AMSET without the carriers' screening of phonons (r2SCAN's bands fitted to HSE06's, with spin-orbit coupling) gives double perovskite TiMgLa₂O₆ a ratio of POP to total scattering rate for holes in the pristine crystal at T = 300 K of 96 %, a ratio of the maximum p-type power factor along the best axis to the worst-axis power factor at the same carrier concentration (AMSET, 300 K) of 3.3, a p-type PF_max (AMSET, best axis, 300 K) of 5.8 μW/(cm K²), a p-type conductivity at p = 10¹⁹ cm⁻³ and 300 K (AMSET) of 12 S/cm and an AMSET-calculated mobility at 300 K for a hole concentration of 10¹⁹ cm⁻³ of 8 cm² V⁻¹ s⁻¹. AMSET without the carriers' screening of phonons (r2SCAN's bands fitted to HSE06's, with spin-orbit coupling) gives Ga₄SiSb₂Te (#121) a ratio of POP to total scattering rate for holes in the pristine crystal at T = 300 K of 85 %, a ratio of the maximum p-type power factor along the best axis to the worst-axis power factor at the same carrier concentration (AMSET, 300 K) of 1.0, a p-type PF_max (AMSET, best axis, 300 K) of 19.1 μW/(cm K²), a p-type conductivity at p = 10¹⁹ cm⁻³ and 300 K (AMSET) of 323 S/cm and an AMSET-calculated mobility at 300 K for a hole concentration of 10¹⁹ cm⁻³ of 202 cm² V⁻¹ s⁻¹. r2SCAN predicts that SnS (#62) (temperature: 300, carriers: holes, doping: 19) has a ratio of POP to total scattering rate for holes in the pristine crystal at T = 300 K of 89 %, a Fröhlich scattering rate for holes in the pristine material at 300 K of 39.8 per ps, a hole deformation potential of 5.7 eV and a high-frequency dielectric constant ε_∞ used in the AMSET calculation of 12.4. AMSET without the carriers' screening of phonons (r2SCAN's bands fitted to HSE06's, with spin-orbit coupling) gives BeAg₂SiTe₄ (#82) a ratio of POP to total scattering rate for holes in the pristine crystal at T = 300 K of 94 %, a ratio of the maximum p-type power factor along the best axis to the worst-axis power factor at the same carrier concentration (AMSET, 300 K) of 1.7, a p-type PF_max (AMSET, best axis, 300 K) of 9.0 μW/(cm K²), a p-type conductivity at p = 10¹⁹ cm⁻³ and 300 K (AMSET) of 157 S/cm and an AMSET-calculated mobility at 300 K for a hole concentration of 10¹⁹ cm⁻³ of 98 cm² V⁻¹ s⁻¹. AMSET without the carriers' screening of phonons (r2SCAN's bands fitted to HSE06's, with spin-orbit coupling) gives ordered KTe₀.₅Se₁.₅ (#14) a ratio of POP to total scattering rate for holes in the pristine crystal at T = 300 K of 98 %, a ratio of the maximum p-type power factor along the best axis to the worst-axis power factor at the same carrier concentration (AMSET, 300 K) of 1.2, a p-type PF_max (AMSET, best axis, 300 K) of 0.4 μW/(cm K²), a p-type conductivity at p = 10¹⁹ cm⁻³ and 300 K (AMSET) of 1 S/cm and an AMSET-calculated mobility at 300 K for a hole concentration of 10¹⁹ cm⁻³ of 1 cm² V⁻¹ s⁻¹. AMSET without the carriers' screening of phonons (r2SCAN's bands fitted to HSE06's, with spin-orbit coupling) gives SrCu2O2 (I41/amd) a ratio of POP to total scattering rate for holes in the pristine crystal at T = 300 K of 99 %, a ratio of the maximum p-type power factor along the best axis to the worst-axis power factor at the same carrier concentration (AMSET, 300 K) of 2.7, a p-type PF_max (AMSET, best axis, 300 K) of 2.3 μW/(cm K²), a p-type conductivity at p = 10¹⁹ cm⁻³ and 300 K (AMSET) of 4 S/cm and an AMSET-calculated mobility at 300 K for a hole concentration of 10¹⁹ cm⁻³ of 2 cm² V⁻¹ s⁻¹. AMSET without the carriers' screening of phonons (r2SCAN's bands fitted to HSE06's, with spin-orbit coupling) gives ordered Mg₂Ge₀.₅Si₀.₅ (#166) a ratio of POP to total scattering rate for holes in the pristine crystal at T = 300 K of 92 %, a ratio of the maximum p-type power factor along the best axis to the worst-axis power factor at the same carrier concentration (AMSET, 300 K) of 1.0, a p-type PF_max (AMSET, best axis, 300 K) of 30.5 μW/(cm K²), a p-type conductivity at p = 10¹⁹ cm⁻³ and 300 K (AMSET) of 148 S/cm and an AMSET-calculated mobility at 300 K for a hole concentration of 10¹⁹ cm⁻³ of 92 cm² V⁻¹ s⁻¹. AMSET without the carriers' screening of phonons (r2SCAN's bands fitted to HSE06's, with spin-orbit coupling) predicts that BeHgTe₂ (#122) has a ratio of POP to total scattering rate for holes in the pristine crystal at T = 300 K of 97 %, a ratio of the maximum p-type power factor along the best axis to the worst-axis power factor at the same carrier concentration (AMSET, 300 K) of 1.0, a p-type PF_max (AMSET, best axis, 300 K) of 7.3 μW/(cm K²), a p-type conductivity at p = 10¹⁹ cm⁻³ and 300 K (AMSET) of 72 S/cm and an AMSET-calculated mobility at 300 K for a hole concentration of 10¹⁹ cm⁻³ of 45 cm² V⁻¹ s⁻¹.